Computed values

Q: What does r2SCAN give for HfPdCu (I4mm, no. 107)?
A: The electronic density of states near the Fermi level (within about 0.2 eV) is 0.360 states/eV per atom and the average Fermi velocity is 5.349 10⁵ m/s.

Q: What does SCAN give for FeNiAl2 (P4/mmm, no. 123)?
A: The electronic density of states near the Fermi level (within about 0.2 eV) is 0.430 states/eV per atom and the average Fermi velocity is 4.080 10⁵ m/s.

Q: What does WC give for FeMnPt3Ni (P4mm, no. 99) (remark: not the ground state)?
A: The electronic density of states near the Fermi level (within about 0.2 eV) is 1.224 states/eV per atom, the spin polarization near the Fermi level is -12.28 % and the maximum site-projected spin moment is 3.532 μB.

Q: What does r2SCAN+D3(BJ)-ATM give for NbSn2Se2S4 (C2/m, no. 12) (-1.5% (001) biaxial strain)?
A: The electronic density of states near the Fermi level (within about 0.2 eV) is 0.215 states/eV per atom, the strain energy is 3.045 meV per atom and the mean biaxial stress (tension positive) is -1.447 GPa.

Task: estimate the r2SCAN result for body-centered cubic V (+2.25% uniaxial deformation along [111]).
Answer: electronic density of states near the Fermi level (within about 0.2 eV) 1.706 states/eV per atom, average Fermi velocity 4.045 10⁵ m/s, strain energy 1.144 meV per atom and tension-positive uniaxial stress 1.504 GPa

Task: estimate the r2SCAN+rVV10+SOC result for SrCaPd2Al4Si2 (C2, no. 5) (+2.4% (100) biaxial strain).
Answer: electronic density of states near the Fermi level (within about 0.2 eV) 0.262 states/eV per atom

Q: What does r2SCAN+rVV10 give for HfVSe3Te (P3m1, no. 156) (at the lattice parameters of HfTaSe3Te)?
A: The electronic density of states near the Fermi level (within about 0.2 eV) is 0.341 states/eV per atom, the spin polarization near the Fermi level is 78.79 % and the maximum site-projected spin moment is 1.534 μB.

Task: estimate the HSE06 result for MoRh (P4/mmm, no. 123) (-2.4% (001) biaxial strain, out-of-plane dimension fixed).
Answer: electronic density of states near the Fermi level (within about 0.2 eV) 0.397 states/eV per atom and average Fermi velocity 9.213 10⁵ m/s

Task: estimate the HSE06+D3(BJ) result for ZrNbS4 (P2/m, no. 10).
Answer: electronic density of states near the Fermi level (within about 0.2 eV) 0.322 states/eV per atom

Task: estimate the r2SCAN result for YZnAl (P6_3/mmc, no. 194) (-3.6% (0001) biaxial strain, out-of-plane dimension fixed) (remark: doubtful: the average over energy may be far from the value at the Fermi level itself, and can even change the other way).
Answer: electronic density of states near the Fermi level (within about 0.2 eV) 0.498 states/eV per atom

Task: estimate the r2SCAN result for Zr2NbSi2 (P4/mbm, no. 127) (-1.2% uniaxial deformation along [110]).
Answer: electronic density of states near the Fermi level (within about 0.2 eV) 0.386 states/eV per atom, strain energy 2.243 meV per atom and tension-positive uniaxial stress -3.233 GPa

Task: estimate the HSE12s result for Ba2Pt2Pd2As3 (I-4m2, no. 119) (at the lattice parameters of Ba2Pt2Pd2P3) (remark: doubtful).
Answer: electronic density of states near the Fermi level (within about 0.2 eV) 0.280 states/eV per atom

Q: What does r2SCAN+rVV10 give for NbTiMoS6 (P3m1, no. 156) (+2% (0001) biaxial strain) (remark: doubtful: the average over energy may be far from the value at the Fermi level itself, and can even change the other way)?
A: The electronic density of states near the Fermi level (within about 0.2 eV) is 0.526 states/eV per atom.

Task: estimate the HSE06 result for Ge5MoRh4 (P4/mmm).
Answer: electronic density of states near the Fermi level (within about 0.2 eV) 0.423 states/eV per atom

Q: What does vdW-DF3-opt2 give for Rh4LiGaGe2 (P4/mmm)?
A: The electronic density of states near the Fermi level (within about 0.2 eV) is 0.417 states/eV per atom.

Q: What does PBEsol+D3 give for MgSnAs2 (Cm, no. 8)?
A: The electronic density of states near the Fermi level (within about 0.2 eV) is 0.098 states/eV per atom.

Q: What does BEEF-vdW give for RuGe (P6/mmm)?
A: The electronic density of states near the Fermi level (within about 0.2 eV) is 1.330 states/eV per atom.

Q: What does vdW-DF give for Zr4Ti2TaBi (Amm2)?
A: The electronic density of states near the Fermi level (within about 0.2 eV) is 1.204 states/eV per atom.

Q: What does HISS give for TaPt2Se3Te3 (Cm) (at 2 GPa)?
A: The electronic density of states near the Fermi level (within about 0.2 eV) is 0.378 states/eV per atom.

Q: What does PBEsol give for Mn2CrGeS6 (R3, no. 146)?
A: The electronic density of states near the Fermi level (within about 0.2 eV) is 0.487 states/eV per atom, the spin polarization near the Fermi level is -76.74 % and the maximum site-projected spin moment is 2.403 μB.

Q: What does PBEsol give for KBiNb2O6 (I-42m)?
A: The electronic density of states near the Fermi level (within about 0.2 eV) is 0.331 states/eV per atom.

Task: estimate the r2SCAN result for Ir2SnPb7 (Cm, no. 8).
Answer: electronic density of states near the Fermi level (within about 0.2 eV) 0.394 states/eV per atom

Task: estimate the rMS-RPBEl result for Pt7Cu (Fm-3m, no. 225).
Answer: electronic density of states near the Fermi level (within about 0.2 eV) 1.124 states/eV per atom

Task: estimate the r2SCAN-L result for LiGe2 (R-3m, no. 166).
Answer: electronic density of states near the Fermi level (within about 0.2 eV) 0.347 states/eV per atom and average Fermi velocity 6.802 10⁵ m/s